First-principles data

## Ta3In (space group Pm-3n)
r2SCAN+SOC results
electronic DOS in a window of about ±0.4 eV centered on the Fermi energy: 1.180 states/eV per atom

## Cu$_4$Mg$_2$Si$_2$S$_2$SbTe$_5$ (space group #1), two solute atoms far from each other
DFT (PBEsol) results
defect pairing energy (negative when pairing is favourable): -0.018 eV

## LiRuO3 (space group C2/m), N substituting for O (site 2 of 2), 5.56% N
DFT (PBEsol) results
lattice parameter along the a axis: 4.959 Å
cell parameter along the b axis: 8.649 Å
lattice parameter c: 4.954 Å
relative change in volume per atom: 1.841 %

## Al$_4$Ir$_5$W (space group #123), (1 1 0) facet, d$_{slab}$ = 4.1 Å
DFT (r2SCAN) results
average distance from each atom to its closest neighbor: 2.559 Å
slab thickness between the outermost nuclei: 2.264 Å
minimum interatomic distance: 2.554 Å

## RuLaGe$_3$ (space group #107), (1 0 0) facet, d$_{slab}$ = 6.6 Å
r2SCAN+SOC results
electron work function: 4.0 eV

## ordered Sn$_{0.5}$Ge$_{0.5}$ (space group #8), Va$_{Ge}^{0}$ center (next to 2 Ge and 2 Sn), supercell size: 36 atoms
DFT (r2SCAN) results
average outward movement of the atoms coordinating the defect site: -0.504 Å
maximum displacement of a host atom from its unrelaxed position: 2.112 Å

## Rb$_2$SbF$_5$ (rubidium pentafluoroantimonate(III)) (space group #63)
hybrid DFT (HSE06) results
calculated widest gap in the density of states around E$_F$: 6.050 eV
calculated E$_{gap}$ (HOMO-LUMO): 6.050 eV

## MoCo2Ni (space group I4/mmm), neutral Mo vacancy, 32-atom cell, from the pure elements
vdW-DF-cx results
remark: doubtful: it includes the strain energy of another functional's geometry
E$_{form}$: 3.4 eV